Computed values

SiC in P63 | r2SCAN, averaged at 300 K, over all directions | mean hole effective mass m$_h$* 1.16 mₑ [measured: SiC (6H, P63mc): hole mass 1 m_e (p-type, Hall measurements)]
Ga$_3$AlN$_4$ in Pm | r2SCAN | net magnetization 0.00 Bohr magnetons per atom